| Crystal | Symmetry | System | Method | Remark | Result |
|---|---|---|---|---|---|
| Al5 Ba1 Zn2(100) surface | Immm, orthorhombic | 4.2 Å thick film | r2SCAN | doubtful | mean density of states in a window of roughly ±0.2 eV centred on EF 0.553 states/eV per atom |
| Ag3 Au4 Pd1 | - | (100)-oriented slab, thickness ≈ 10 Å, indexed as {110} in the underlying tetragonal cell, Li substituted for the outermost Ag | PBEsol | - | mean density of states in a window of roughly ±0.2 eV centred on EF 0.304 states/eV per atom |
| Ga1 Sb1(100) surface | I-4m2, tetragonal | 8.2 Å thick film | HSE06 | - | mean density of states in a window of roughly ±0.2 eV centred on EF 0.312 states/eV per atom |
| Cd1 Sn4 Te5(100) surface | I4/m, tetragonal | 19.7 Å thick film | r2SCAN | - | mean density of states in a window of roughly ±0.2 eV centred on EF 0.082 states/eV per atom |
| Pt2AuZn3 | P4/mmm | (110) surface, 8.0 Å film | r2SCAN+SOC | doubtful | mean density of states in a window of roughly ±0.2 eV centred on EF 0.355 states/eV per atom |
| Cr1 Fe1 Si2 Y1(100) surface | I-4m2, tetragonal | 7.7 Å thick film | PBEsol | - | mean density of states in a window of roughly ±0.2 eV centred on EF 0.704 states/eV per atom; spin polarization P close to the Fermi level -9.64 %; maximum site-projected spin moment 2.433 μB |
| Al5 Rh1 Ru4(110) surface | P4/mmm, tetragonal | 8.4 Å thick film | r2SCAN+SOC | - | mean density of states in a window of roughly ±0.2 eV centred on EF 0.710 states/eV per atom |
| Al2 Mo3 Ti3 | R32, rhombohedral | - | r2SCAN | - | mean density of states in a window of roughly ±0.2 eV centred on EF 1.063 states/eV per atom |
| Fe2 Ni1 W1(100) surface | I-4m2, tetragonal | 5.4 Å thick film | HSE06 | - | mean density of states in a window of roughly ±0.2 eV centred on EF 0.366 states/eV per atom; spin polarization P close to the Fermi level -19.83 %; maximum site-projected spin moment 3.323 μB |
| Ge2 W1(101) surface | I4/mmm, tetragonal | 9.2 Å thick film | PBEsol | - | mean density of states in a window of roughly ±0.2 eV centred on EF 0.427 states/eV per atom |
| La3 N2 S1(11-20) surface | P-3m1, trigonal | 7.6 Å thick film | PBEsol | - | mean density of states in a window of roughly ±0.2 eV centred on EF 0.478 states/eV per atom |
| IrAuSn4 | P4/mmm | (101) surface, 11.3 Å film | r2SCAN+SOC | - | mean density of states in a window of roughly ±0.2 eV centred on EF 0.379 states/eV per atom |
| P1 Pd4(110) surface | I41/a, tetragonal | 5.4 Å thick film | v2-sregTM | - | mean density of states in a window of roughly ±0.2 eV centred on EF 0.445 states/eV per atom |
| In5 La4 Y1 | P4/mmm, tetragonal | - | r2SCAN+SOC | - | mean density of states in a window of roughly ±0.2 eV centred on EF 0.497 states/eV per atom |
| Au2 Ca1 Sr2 | P4/mbm, tetragonal | - | BLYP | - | mean density of states in a window of roughly ±0.2 eV centred on EF 0.593 states/eV per atom |
| Al1 Au1 Nb1(11-20) surface | P-6m2, hexagonal | 6.6 Å thick film | r2SCAN | - | mean density of states in a window of roughly ±0.2 eV centred on EF 0.758 states/eV per atom |
| hexagonal Laves phase HfFe2(10-10) surface | - | 8.4 Å thick film | r2SCAN | - | mean density of states in a window of roughly ±0.2 eV centred on EF 0.752 states/eV per atom; spin polarization P close to the Fermi level -29.25 %; maximum site-projected spin moment 2.985 μB |
| Sc5 Si2 Te2 | - | (001)-oriented slab, thickness ≈ 11 Å, indices referred to the ordered cell, Y substituted for the outermost Sc | HISS | - | mean density of states in a window of roughly ±0.2 eV centred on EF 0.597 states/eV per atom |
| Fe3 Ga1 Ta2(10-10) surface | P63/mmc, hexagonal | 8.3 Å thick film | PBEsol | - | mean density of states in a window of roughly ±0.2 eV centred on EF 1.097 states/eV per atom; spin polarization P close to the Fermi level -11.24 %; maximum site-projected spin moment 2.275 μB |
| Cu1 Ir1 | - | (110)-oriented slab, thickness ≈ 8 Å, indexed as {110} in the underlying tetragonal cell, Ni substituted for the outermost Cu | PBEsol | - | mean density of states in a window of roughly ±0.2 eV centred on EF 1.619 states/eV per atom; spin polarization P close to the Fermi level -3.57 %; maximum site-projected spin moment 0.176 μB |
| Fe1 Mo2 Ta3 | P4/mmm, tetragonal | - | LDA | - | mean density of states in a window of roughly ±0.2 eV centred on EF 0.700 states/eV per atom; spin polarization P close to the Fermi level 14.46 %; maximum site-projected spin moment 0.859 μB |
| Mg1 Sr1 Zn1(11-20) surface | P-6m2, hexagonal | 12.0 Å thick film | r2SCAN-L | doubtful | mean density of states in a window of roughly ±0.2 eV centred on EF 0.728 states/eV per atom |
| F6 K1 Pt1 | R-3, rhombohedral | - | PBEsol | - | mean density of states in a window of roughly ±0.2 eV centred on EF 1.323 states/eV per atom |
| Hf2Zn | I4/mmm | (100) surface, 6.4 Å film | r2SCAN | - | mean density of states in a window of roughly ±0.2 eV centred on EF 1.293 states/eV per atom |
| Ir4 Ni1 | R-3m, rhombohedral | - | PBEsol | - | mean density of states in a window of roughly ±0.2 eV centred on EF 1.207 states/eV per atom |
| C2 Cr1 Mo3 N2(11-20) surface | P3m1, trigonal | 4.2 Å thick film | HSE06 | - | mean density of states in a window of roughly ±0.2 eV centred on EF 0.434 states/eV per atom |
| K1 S2 Ti1(11-20) surface | R3m, rhombohedral | 5.3 Å thick film | r2SCAN | - | mean density of states in a window of roughly ±0.2 eV centred on EF 0.284 states/eV per atom |
| Pt1 Ru6(11-20) surface | R-3m, rhombohedral | 5.4 Å thick film | optB88-vdW | - | mean density of states in a window of roughly ±0.2 eV centred on EF 1.354 states/eV per atom |
| MoNi5 | P-62m | (10-10) surface, 11.3 Å film | r2SCAN | - | mean density of states in a window of roughly ±0.2 eV centred on EF 1.137 states/eV per atom |
| In3 Sc1 Zr2(100) surface | Cmmm, orthorhombic | 8.8 Å thick film | vdW-DF-cx | - | mean density of states in a window of roughly ±0.2 eV centred on EF 0.956 states/eV per atom |
| Au2AgIn | I-4m2 | - | HSEsol+SOC | - | mean density of states in a window of roughly ±0.2 eV centred on EF 0.258 states/eV per atom; mean Fermi speed 11.97 10⁵ m/s |
| Au1 O3 Ra2 | - | (001)-oriented slab, thickness ≈ 13 Å, indices referred to the ordered cell, Ca substituted for the outermost Ra | HSE06 | - | mean density of states in a window of roughly ±0.2 eV centred on EF 0.059 states/eV per atom |